Simulation summary

With GGA-PBEsol, we obtain for EuGaO₃ (space group C2/m, No. 12) (-0.8% uniaxial strain along [100]) a volume of 13.7 Å³/atom.
Calculations on Pb2TiBiO6 (space group Fm-3m) (at 4 GPa) with GGA-PBEsol yield a calculated band gap of 0.00 eV.
Calculations on TiTaWSi₆ (space group P2, No. 3) with r²SCAN yield a shortest distance from W to its first shell of neighbours of 2.562 Å and a longest distance from W to its first shell of neighbours of 2.761 Å.
Calculations on PbSiGe₂ (space group R3m, No. 160) (+2.4% uniaxial strain along [0001]) with GGA-PBE yield a lattice constant a of 4.205 Å, a lattice constant c of 21.62 Å, a density of 5.725 g/cm³, a mean distance to the nearest neighbour of 2.531 Å, a shortest distance from Ge to its first shell of neighbours of 2.440 Å and a longest distance from Ge to its first shell of neighbours of 2.827 Å.
With SevenNet-l3i5 (machine-learned potential), we obtain for InAl₂Sb₃ (space group I4̄m2, No. 119) (on the lattice of GaAl2Sb3) (remark: without LO-TO splitting) a highest zone-center phonon of 324 cm-1.
With GGA-PBE, we obtain for Fe₅Pd₅B₂ (space group F4̄3m, No. 216) a largest spin moment on one atom of 2.820 μB.
With SevenNet-l3i5+D3(BJ) (machine-learned potential), we obtain for Sr₂TiZrO₆ (space group I4/m, No. 87) a formation energy of -3.27 eV/atom.
Experimentally, unstrained ZnSe0.5Te0.5 (alloy, F-43m) has a band gap of 2.12 eV. Calculations on ordered ZnSe₀.₅Te₀.₅ (space group R3m, No. 160) (+2% uniaxial strain along [0001]) with GGA-PBEsol yield a calculated smallest direct gap of 0.414 eV.
Calculations on In₂GeSiO₇ (space group Cm, No. 8) (-1% biaxial strain in the (001) plane) with PBE+D3(BJ) yield a calculated smallest direct gap of 2.744 eV.
With GGA-PBEsol, we obtain for Sc₂GaAlN₄ (space group Pmmm, No. 47) (at 5 GPa) a calculated band gap of 0.60 eV.
Calculations on TiWN (space group P31m, No. 157) (-1.2% biaxial strain in the (0001) plane) with PET-MAD-S 1.6 (machine-learned potential) yield an energy relative to the unstrained cell of 3.866 meV/atom and a mean in-plane stress, positive in tension of -4.238 GPa.
With SevenNet-l3i5 (machine-learned potential), we obtain for Fe₂RuNi (space group P2/m, No. 10) a lowest optical phonon at the zone centre (negative if imaginary) of -34.80 cm⁻¹.
With GGA-PBE, we obtain for PbFCl-type SrFCl (+1.2% biaxial strain in the (001) plane) (remark: doubtful) a hole mass (harmonic mean over directions) of 1.590 m_e.
Calculations on ZnAl (space group R-3m) with PW91 (remark: doubtful: it relaxed to a cell whose proportions differ from the given one's by over 8%) yield a density of states within about 0.2 eV of the Fermi level of 0.324 states/eV per atom and a mean Fermi velocity of 14.18 10⁵ m/s.
Calculations on MgZn₂S₂Se (space group P3m1, No. 156) with HSEsol yield a calculated band gap of 2.67 eV.
With PBE+U, we obtain for SrCr2Ta2O9 (space group Aea2) a formation energy of -2.94 eV/atom.
Calculations on In₂GaSb₃ (space group I4̄m2, No. 119) with GGA-PBE (remark: without LO-TO splitting) yield a highest zone-center phonon of 197 cm-1.
Calculations on HfMoN₂ (space group P6̄m2, No. 187) with r²SCAN yield a density of 11.65 g/cm³, a mean distance to the nearest neighbour of 2.191 Å, a lattice constant a of 2.980 Å and a lattice constant c of 5.605 Å.
With revPBE, we obtain for Cu (space group Im-3m) a density of states within about 0.2 eV of the Fermi level of 0.299 states/eV per atom and a mean Fermi velocity of 11.17 10⁵ m/s.
With GGA-PBEsol, we obtain for VSiC₂ (space group P3m1, No. 156) (+1.6% biaxial strain in the (0001) plane) a strain normal to the (0001) plane of -1.237 %.
With GGA-PBE, we obtain for YSi₂NbO₈ (space group I4̄, No. 82) (-3.6% biaxial strain in the (001) plane) a lattice constant a of 4.599 Å, a lattice constant c of 11.20 Å, a density of 5.132 g/cm³, a mean distance to the nearest neighbour of 1.726 Å, a shortest distance from O to its first shell of neighbours of 1.651 Å and a longest distance from O to its first shell of neighbours of 1.659 Å.
With r²SCAN, we obtain for La₂ScAlO₆ (space group P4/mmm, No. 123) a hole mass (harmonic mean over directions) of 0.782 m_e.
Calculations on cobalt(II) orthosilicate (space group P2₁/c, No. 14) with PBE+U yield a lattice constant a of 6.058 Å, a lattice constant b of 4.822 Å, a lattice constant c of 10.37 Å and a β of the conventional cell of 90.40 °.
With GGA-PBE, we obtain for Cs₂MnS₂ (space group Ibam, No. 72) (+1% uniaxial strain along [001]) a longest distance from S to its first shell of neighbours of 2.458 Å and a mean transverse strain of -0.306 %.
With PBE+U, we obtain for LaYMn₂O₆ (space group P3̄m1, No. 164) a largest spin moment on one atom of 3.906 μB.
Calculations on ordered Mg₀.₅Zn₀.₅ (space group P6̄m2, No. 187) (+1.5% biaxial strain in the (0001) plane) with PBE+D4 (remark: without LO-TO splitting) yield a highest zone-center phonon of 261 cm-1.
Experimentally, AlCu (C2/m) has a band gap of 0 eV (metallic, no gap). With RPBE+D3, we obtain for AlCu (space group R3̄m, No. 166) a calculated band gap of 0.00 eV.
With GGA-PBEsol, we obtain for rock-salt scandium arsenide (space group Fm3̄m, No. 225) a density of states within about 0.2 eV of the Fermi level of 0.138 states/eV per atom, a shear modulus (Hill average) of 57.74 GPa, a Young's modulus (Hill average) of 143.5 GPa, an elastic constant C11 of 214.8 GPa, an elastic constant C12 of 32.22 GPa and an elastic constant C44 of 42.13 GPa.
Calculations on ScGeSbTe₄ (space group R3m, No. 160) (-1% biaxial strain in the (0001) plane) with r2SCAN+rVV10 yield an energy relative to the unstrained cell of 1.511 meV/atom and a mean in-plane stress, positive in tension of -0.808 GPa.
Calculations on Pb2HfZrO6 (space group P4/mmm) with HSE06@PBE yield a calculated band gap of 3.48 eV.
Experimentally, Cu2ZnSiS4 (orthorhombic, wurtzite-derived, Pmn21) has a band gap of 3.04 eV. Calculations on stannite copper zinc silicon sulfide with PBEsol+U yield a calculated band gap of 1.74 eV.
Calculations on Cd₂Hg₂SSeTe₂ (space group Pmm2, No. 25) with GGA-PBE yield a formation energy of -0.32 eV/atom.